Computed values

crystal	system	theory	remark	result
Pca2_1 ZrO2:Ge with 3.12% Ge on the cation sublattice and 1.56% uncompensated O vacancies on the O sublattice	at zero stress, one Zr31GeO63 SQS realization, spatially uniform switching, roles of polar and spacer layers exchanged	HSE06 on r2SCAN+rVV10 geometries	not checked against measurements; the band's highest image may be no saddle	switching barrier E_b 43.3 meV per formula unit
amorphous In-Ga-Zn oxide (In:Ga:Zn = 2:1:1)	O atom (of a hydroxyl; neighbours In at 2.24 Å (which has 6 O), In at 2.39 Å (5 O), In at 2.44 Å (6 O); H at 0.993 Å; 0.99 Å from the defect) at interstitial H (charge -1; as a hydroxyl; nearest metals In at 2.5 Å, In at 2.7 Å, Zn at 2.8 Å, Zn at 2.8 Å and In at 2.9 Å)	HSE06 ΔSCF on r2SCAN geometries	a learned potential made the glass; the structure isn't a minimum in HSE06; metals trap two of the electrons, and in HSE06 such forms are almost never as stable as charge +1; includes a lasting rearrangement of the glass; without the cell's charged background, about 0.2 eV higher per unit of positive charge	XPS chemical shift ΔE_b of the O 1s level relative to its mean in the defect-free film 1.21 eV
an O vacancy near the interface of SiO2 on the polar faces of 4H-SiC	0.4 Å into the amorphous SiO2 from interface 2, the C face, (000-1), of 4H-SiC against SiO2, total charge +1, reaction: among the atoms of Si-H-C, a step that breaks C-H and forms C-Si and O-H	HISS + transition-state theory with a kT/h prefactor	one path at one site in one model; a more direct path may be much lower; not checked against measurements	base-10 logarithm of the zero-point-corrected forward rate in s⁻¹ at 125 °C -10.4; base-10 logarithm of the zero-point-corrected forward rate in s⁻¹ at 400 °C -0.7
gaseous W(O)Me⁺	triplet, cation of: methyloxotungsten	ωB97X-D3(BJ)	-	W–O interatomic distance 1.640 Å; W–C interatomic distance 2.062 Å; C–W–O angle 103 degrees